Compound  Case  Method  Remark  Minimum recoil energy for ejection [eV]  Recoil-threshold to frozen-atom-removal energy ratio
rearranged form of amorphous HfO2 with F, then modified (added HF: 3.3 per nm²)  recoil ejection of OH from the surface, recoil group: whole OH, direction: outward normal, O-Hf bonds to surface: 3, depth of group's O below highest atom: 3.07 Å, cell: 1.19 nm², temperature: 0 K  r²SCAN molecular dynamics  not checked against measurements; a learned potential made the glass; the threshold for a recoil of one of its atoms alone could be quite different  7.90  1.18
initially clean Ge(100)-p(2×2) (asymmetric dimers) with 3.1 HF/nm² added  recoil ejection of H from the surface, outward normal impulse on the hydrogen atom, bound to 1 surface germanium atom and recessed 0.12 Å from the highest atom, 1.28 nm² simulation cell at 0 K  r²SCAN molecular dynamics  this method missed its lab check on differences between elements' cohesive energies  3.23  1.02